HSE06 hybrid DFT predicts that HfLu2O5 in Cmcm has a calculated minimum direct energy gap of 5.912 eV.

HSEsol gives Cd4HgSTe4 in R3m (with the lattice vectors of HgZn4STe4) a calculated electronic band gap of 0.71 eV.

rVV10 gives HfZrSnS6 in Cm (+1% biaxial strain in the (001) plane) an E_strain of 2.028 meV/atom and a mean biaxial stress (tension positive) of 1.367 GPa.

DFT (PBEsol) gives Lu2SbTe in R3m a Θ_D (elastic) of 220.8 K.